Computed values

compound	system	method	remark	result
bare (110)-oriented GaP surface	recoil ejection of Ga from the surface, Ga bonded to 3 P atoms of the slab and 0.60 Å lower than the highest atom, initial velocity along the outward normal, 1.25 nm² supercell, T = 0 K	PBEsol on r2SCAN geometries	not checked against measurements	unrelaxed binding energy of Ga (cost of removal as a neutral atom, all atoms fixed) 6.65 eV
reaction Ru(Me-amd)2(CO)2(g) + 6 AlH3(N(CH3)3)(g) → RuAl6(s) + 6 N(CH3)3(g) + 4 HCN(g) + 2 CO(g) + 8 H2(g) + 4 CH4(g)	Me-amd: N,N'-dimethylacetamidinate	optB88-vdW//rev-vdW-DF2	this method missed its lab check, putting depositions too far uphill	electronic reaction energy ΔEr 3.99 eV; Gibbs free energy of reaction at 200 °C and 1 bar partial pressure of each gas -7.65 eV; Gibbs free energy of reaction at 300 °C and 1 bar partial pressure of each gas -9.87 eV; Gibbs free energy of reaction at 400 °C and 1 bar partial pressure of each gas -12.09 eV
otherwise hydrogen-covered InN(0001) surface	reaction C2H5* + H* → C2H6(g) (recombinative desorption) at two neighbouring top atoms (In-C2H5 and In-H), 0.75 ML H coverage, 1.30 nm² surface cell	rev-vdW-DF2//r2SCAN+rVV10	r2SCAN+rVV10 missed its lab check on barriers; its electronic state is in doubt	energy barrier of the reverse surface reaction, from adsorbed products 1.62 eV
tetragonal (P42/nmc) HfO2 with Y on 6.25% of the cation sites and compensating vacancies on 1.56% of the O sites	clamped to the polar phase's (001) plane at -3% biaxial strain, in its own lowest orientation, one quasi-random Hf30Y2O63 cell	r2SCAN+rVV10	this method missed its lab check	ΔE vs. polar Pca21 film 13.4 meV per formula unit
non-crystalline As2Se3	reaction As-Se + NH3 → As-NH2 + H-Se of one molecule with one As-Se bond, post-reaction structure for a 2.41 Å scissile bond chosen as representative, where the attacked arsenic had 3 Se ligands and the leaving selenium bound 2 As at 94° to the bond	r2SCAN+rVV10	a learned potential made the glass	distance between the attacked As and the leaving Se 2.99 Å; distance between the attacked As and the N of the molecule 1.87 Å; distance between the N of the molecule and the transferred H 3.16 Å; separation between the departing selenium and the hydrogen being transferred 1.48 Å
baddeleyite-type hafnium oxide	nickel at an interstitial site, spin state with total moment 0 μB for defect charge +2 and 1 μB for defect charge +1	r2SCAN	the host also self-traps holes; such energies were too low in their lab check	Eem^vert (h⁺ capture, initial q = +1) 0.90 eV; vertical photoionisation energy for hole release from charge state +2 3.27 eV
decomposition of adsorbed SiH2OC(CF3)(CHC(CF3)(O)) to adsorbed hfac and SiH2 on Rh(100)	hfac: hexafluoroacetylacetonate	harmonic transition-state theory on optB88-vdW//rev-vdW-DF2	the same calculation in rev-vdW-DF2 missed its lab check on barriers; the saddle is mainly another motion than the bond's breaking; a reactant or product has no intact minimum; further bonds break past the saddle	base-10 logarithm of the forward reaction rate constant in s⁻¹ at 200 °C 12.3; base-10 logarithm of the forward reaction rate constant in s⁻¹ at 300 °C 12.3; base-10 logarithm of the forward reaction rate constant in s⁻¹ at 400 °C 12.4
elementary step CH2C(C)CH2* → CH2C(C)CH* + H* at the Al/Ru-terminated (110) surface of RuAl	-	r2SCAN+rVV10//rev-vdW-DF2	the same calculation in rev-vdW-DF2 missed its lab check; the slab's lower magnetic state isn't used	activation energy (Ea) relative to the adsorbed reactant state 0.65 eV